Calculated properties

When a-In$_{20}$Ge$_{50}$Te$_{30}$ is calculated with r²SCAN+rVV10 (remark: a learned potential made the glass), the harmonic specific heat at 100 K is 0.190 kJ/(kg K), the harmonic specific heat at 150 K is 0.221 kJ/(kg K), the harmonic specific heat at 200 K is 0.234 kJ/(kg K), the harmonic specific heat at 250 K is 0.242 kJ/(kg K), the harmonic specific heat at 300 K is 0.246 kJ/(kg K) and the harmonic specific heat at 400 K is 0.250 kJ/(kg K).
When amorphous Hf54Sc25La21 oxide is calculated with r²SCAN+rVV10 (remark: a learned potential made the glass), the harmonic specific heat at 500 K is 0.378 kJ/(kg K) and the harmonic specific heat at 600 K is 0.389 kJ/(kg K).
We ran r²SCAN+rVV10 on amorphous 39.2SiO$_{2}$·18.2B$_{2}$O$_{3}$·16.9Al$_{2}$O$_{3}$·25.7GeO$_{2}$ (remark: a learned potential made the glass) and found that its amorphous limit of thermal conductivity (Cahill–Pohl) at 300 K is 0.99 W/(m·K), its high-T Cahill-Watson-Pohl minimum thermal conductivity is 1.1 W/(m·K), its longitudinal wave velocity is 5.30 km s⁻¹ and its v$_{T}$ is 3.01 km s⁻¹.
We ran r²SCAN with HSE06's shift on amorphous 26.6Ta$_{2}$O$_{5}$·38HfO$_{2}$·19SrO·16.5ZrO$_{2}$ (remark: a learned potential made the glass) and found that its theoretical optical band gap E$_{g}$ from the Tauc plot is 4.936 eV and its optical constant n at 633 nm is 2.044.
We ran r²SCAN on amorphous 62.6Al$_{2}$O$_{3}$·21.1SiO$_{2}$·16.3CaO (remark: a learned potential made the glass) and found that its static relative permittivity ε$_{r}$ is 8.272.
When amorphous 53.7SnO$_{2}$·22In$_{2}$O$_{3}$·24.4WO$_{3}$ is calculated with r²SCAN+rVV10 (remark: a learned potential made the glass; this method failed its lab check; its conductivities tend to be low), the thermal conductivity (Allen-Feldman, 100 K) is 0.386 W/(m·K), the thermal conductivity (Allen-Feldman, 150 K) is 0.504 W/(m·K), the thermal conductivity (Allen-Feldman, 200 K) is 0.584 W/(m·K), the thermal conductivity (Allen-Feldman, 250 K) is 0.640 W/(m·K), the thermal conductivity (Allen-Feldman, 400 K) is 0.730 W/(m·K) and the thermal conductivity (Allen-Feldman, 500 K) is 0.758 W/(m·K).
We ran r²SCAN+rVV10 on amorphous 38.8Ta$_{2}$O$_{5}$·45TiO$_{2}$·16.3Al$_{2}$O$_{3}$ (remark: a learned potential made the glass) and found that its volumetric mass density is 5.93 g/cc.
When Se$_{\mathrm{Ta}}$ in a-Ta$_{28.57}$O$_{71.43}$ (site-averaged) is calculated with HSE (remark: this method missed its lab check; a learned potential made the glass), the E$_{t}$ − E$_{V}$, vertical transition 0 → +1 is 0.44 eV, the vertical charge transition level below the CBM, charge 0 to +1 is 4.46 eV, the E$_{t}$ − E$_{V}$, vertical transition 0 → -1 is 3.04 eV, the vertical charge transition level below the CBM, charge 0 to -1 is 1.85 eV, the E$_{t}$ − E$_{V}$, vertical transition -1 → 0 is 0.30 eV and the vertical charge transition level below the CBM, charge -1 to 0 is 4.58 eV.
We ran r²SCAN+rVV10 on a-Ge$_{8}$Te$_{40}$Se$_{52}$ (remark: a learned potential made the glass) and found that its harmonic specific heat at 100 K is 0.196 kJ/(kg K), its harmonic specific heat at 150 K is 0.223 kJ/(kg K), its harmonic specific heat at 200 K is 0.235 kJ/(kg K), its harmonic specific heat at 250 K is 0.242 kJ/(kg K), its harmonic specific heat at 300 K is 0.246 kJ/(kg K) and its harmonic specific heat at 400 K is 0.249 kJ/(kg K).
When amorphous Si72N28 at 2.377 g/cm³ is calculated with r²SCAN+rVV10 (remark: a learned potential made the glass; this method failed its lab check; its conductivities tend to be low), the Allen–Feldman thermal conductivity κ$_{AF}$ at 300 K is 0.790 W/(m·K) and the D$_{th}$ at 300 K is 0.459 mm²/s.
We ran r²SCAN+rVV10 on amorphous 20.5In$_{2}$O$_{3}$·41SnO$_{2}$·38.6ZnO (remark: a learned potential made the glass) and found that its harmonic specific heat at 500 K is 0.456 kJ/(kg K) and its harmonic specific heat at 600 K is 0.469 kJ/(kg K).
We ran r²SCAN+rVV10 on amorphous 47.3Al$_{2}$O$_{3}$·45TiO$_{2}$·7.8La$_{2}$O$_{3}$ (remark: a learned potential made the glass; this method failed its lab check; its conductivities tend to be low) and found that its thermal conductivity (Allen-Feldman, 600 K) is 1.48 W/(m·K).
When a-B$_{70}$N$_{30}$ (2.633 g/cc) is calculated with r²SCAN+rVV10 (remark: a learned potential made the glass), the harmonic specific heat at 500 K is 1.48 kJ/(kg K) and the harmonic specific heat at 600 K is 1.63 kJ/(kg K).
When a-Si$_{0.7}$Al$_{0.13}$Zr$_{0.09}$Y$_{0.08}$O$_{0.987}$N$_{0.605}$ is calculated with r²SCAN with HSE06's shift (remark: a learned potential made the glass), the theoretical optical band gap E$_{g}$ from the Tauc plot is 4.326 eV and the optical constant n at 633 nm is 1.854.
When amorphous Ge22Se78 is calculated with r²SCAN (remark: a learned potential made the glass), the static relative permittivity ε$_{r}$ is 7.597.
When amorphous Si68Ca32 oxynitride with 58% N is calculated with r²SCAN+rVV10 (remark: a learned potential made the glass), the electronic dielectric constant ε$_{el}$ is 3.49 and the total static dielectric constant is 10.4.